O2(ads) → 2 O(ads) on acac-covered Rh(211) (1.7 ligands nm⁻²), 1.78 nm² cell, acac: acetylacetonate by harmonic transition-state theory on rev-vdW-DF2 (remark: this method missed its lab check on clean surfaces' barriers) => 300 °C reverse rate constant per site at unit coverages, log10(k/s⁻¹) -9.7
the reaction N2O* → N2* + O* on Ir(111) precovered with 1.9 (Cp) per nm², 1.61 nm² cell by harmonic transition-state theory on RPBE//rev-vdW-DF2 (remark: the layer has a lower arrangement that the search missed; counts from the reactant's rearranged layer; the top may be too high, as its layer is in a higher form than the reactant's) => 300 °C reverse rate constant per site at unit coverages, log10(k/s⁻¹) -3.7, log10 of the reactive sticking probability at 300 °C, assuming no blocking by the layer -4.4